{"formula": "bare W(110) surface", "case": "reaction Mo(C6H6)2 → C12H11Mo* + H* (by C-H scission) at a full inhibitor layer of (dimethylamino)trimethylsilane (bound by SiMe3(NMe2) → SiC5H14N* + ½ H2; 2.0 per nm²), 1.48 nm² periodic slab model", "xc": "r2SCAN+rVV10", "remark": "the inhibitors move aside, over an unknown barrier", "Bader net atomic charge of the reacting W at the saddle point [e]": 0.23, "Bader net atomic charge of the reacting C at the saddle point [e]": -0.28, "Bader net atomic charge of the reacting H at the saddle point [e]": -0.11}